| Compound | Case | Functional | Remark | IR intensity per cell from the dynamic dipole normal to the surface [km/mol] |
|---|---|---|---|---|
| α-cristobalite SiO2(101) with 4.9 single silanols per nm² | band of the rock of CH3 bonded to Si (mixed with the antisymmetric Si-C stretch of CH3 bonded to Si; the 2nd highest in wavenumber of 3 such; 2 modes per cell) at the reacting site after the step O-H* + SiMe3(NMe2) → O-SiMe3* + HNMe2, 1.6 nm² cell | GGA-PBEsol | not checked against measurements; the product may have lower forms | 1.2 |